Computed values

With PBEsol, we obtain for Nb3O10Ta [Cm, No. 8] (remark: doubtful: the cell and its end members may not have kept one structure) a ΔH_mix relative to Ta2O5 (Cmmm) and Nb2O5 (Cmmm) of -0.329 meV atom⁻¹.
Calculations on Ta3NbO10 [Cm] with SevenNet-l3i5 (machine-learned potential) yield a ΔH_mix relative to Ta2O5 (Cmmm) and Nb2O5 (Cmmm) of -0.620 meV atom⁻¹.
With r2SCAN, we obtain for NbO5Ta [C2/m, No. 12] a ΔH_mix relative to Ta2O5 (Cmmm) and Nb2O5 (Cmmm) of -0.155 meV atom⁻¹.